At the r2SCAN level, CaNiAl9 (space group P63/mmc) shows a reflectance (450 nm) of 75 %, a reflectance (550 nm) of 69 %, a reflectance (633 nm) of 69 % and a reflectance (650 nm) of 69 %.

According to r2SCAN, Sc3Rh2Si4 (space group C2/m) has a reflectance (450 nm) of 48 %, a reflectance (550 nm) of 49 %, a reflectance (633 nm) of 51 % and a reflectance (650 nm) of 51 %.

At the r2SCAN level, Y3Pd3Al2 (space group P63/mcm) shows a reflectance (450 nm) of 43 %, a reflectance (550 nm) of 54 %, a reflectance (633 nm) of 56 % and a reflectance (650 nm) of 56 %.

According to r2SCAN, Sc3RhPd2Sn3 (space group P-62m) has a reflectance (450 nm) of 45 %, a reflectance (550 nm) of 54 %, a reflectance (633 nm) of 53 % and a reflectance (650 nm) of 53 %.

According to r2SCAN, La8Ga2Al (space group C2/m) has a reflectance (450 nm) of 67 %, a reflectance (550 nm) of 67 %, a reflectance (633 nm) of 65 % and a reflectance (650 nm) of 64 %.

According to r2SCAN, SrIrSn2 (space group Cmcm) has a reflectance (450 nm) of 42 %, a reflectance (550 nm) of 44 %, a reflectance (633 nm) of 45 % and a reflectance (650 nm) of 45 %.

At the r2SCAN level, RhIr2Cu (space group P4mm) shows a reflectance (450 nm) of 72 %, a reflectance (550 nm) of 76 %, a reflectance (633 nm) of 76 % and a reflectance (650 nm) of 77 %.

According to r2SCAN, Y2IrAl (space group P21/m) has a reflectance (450 nm) of 42 %, a reflectance (550 nm) of 50 %, a reflectance (633 nm) of 59 % and a reflectance (650 nm) of 60 %.

At the r2SCAN level, SrPt2Zn9 (space group I41/amd) shows a reflectance (450 nm) of 56 %, a reflectance (550 nm) of 63 %, a reflectance (633 nm) of 68 % and a reflectance (650 nm) of 68 %.

At the r2SCAN level, RhPt (space group I41/amd) shows a reflectance (450 nm) of 77 %, a reflectance (550 nm) of 80 %, a reflectance (633 nm) of 81 % and a reflectance (650 nm) of 81 %.

According to r2SCAN, filled skutterudite PrOs4As12 has a reflectance (450 nm) of 46 %, a reflectance (550 nm) of 44 %, a reflectance (633 nm) of 44 % and a reflectance (650 nm) of 44 %.

At the r2SCAN level, Y2Ir2Ga (space group Immm) shows a reflectance (450 nm) of 42 %, a reflectance (550 nm) of 42 %, a reflectance (633 nm) of 48 % and a reflectance (650 nm) of 51 %.

According to r2SCAN, Hf2MnGa (space group P4/mmm) has a reflectance (450 nm) of 56 %, a reflectance (550 nm) of 55 %, a reflectance (633 nm) of 56 % and a reflectance (650 nm) of 56 %.

According to r2SCAN, Ta4Nb3Pd (space group P4/mmm) has a reflectance (450 nm) of 50 %, a reflectance (550 nm) of 58 %, a reflectance (633 nm) of 63 % and a reflectance (650 nm) of 64 %.

According to r2SCAN, MgIrP (space group P21/c) has a reflectance (450 nm) of 42 %, a reflectance (550 nm) of 43 %, a reflectance (633 nm) of 46 % and a reflectance (650 nm) of 46 %.

According to r2SCAN, SmAuGe (space group P63mc) has a reflectance (450 nm) of 49 %, a reflectance (550 nm) of 62 %, a reflectance (633 nm) of 67 % and a reflectance (650 nm) of 67 %.

At the r2SCAN level, BaPdAuGaSn (space group P4/nmm) shows a reflectance (450 nm) of 51 %, a reflectance (550 nm) of 61 %, a reflectance (633 nm) of 64 % and a reflectance (650 nm) of 65 %.

According to r2SCAN+rVV10, SnGe2Te3 (space group Immm) has a reflectance (450 nm) of 80 %, a reflectance (550 nm) of 75 %, a reflectance (633 nm) of 79 % and a reflectance (650 nm) of 80 %.

At the r2SCAN level, Y2Cu3InGa4 (space group P-4m2) shows a reflectance (450 nm) of 49 %, a reflectance (550 nm) of 52 %, a reflectance (633 nm) of 50 % and a reflectance (650 nm) of 50 %.

According to r2SCAN, Y3SbP2 (space group P-3m1) has a reflectance (450 nm) of 35 %, a reflectance (550 nm) of 40 %, a reflectance (633 nm) of 40 % and a reflectance (650 nm) of 39 %.

According to r2SCAN, CaMg12 (space group I4/mmm) has a reflectance (450 nm) of 86 %, a reflectance (550 nm) of 85 %, a reflectance (633 nm) of 86 % and a reflectance (650 nm) of 86 %.

At the r2SCAN level, In2Hf3S6 (space group C2/m) shows a reflectance (450 nm) of 34 %, a reflectance (550 nm) of 24 %, a reflectance (633 nm) of 24 % and a reflectance (650 nm) of 25 %.

According to r2SCAN, Sc2VB6 (space group P6/mmm) has a reflectance (450 nm) of 44 %, a reflectance (550 nm) of 48 %, a reflectance (633 nm) of 49 % and a reflectance (650 nm) of 49 %.

At the r2SCAN level, YOsB4 (space group Pbam) shows a reflectance (450 nm) of 42 %, a reflectance (550 nm) of 39 %, a reflectance (633 nm) of 38 % and a reflectance (650 nm) of 38 %.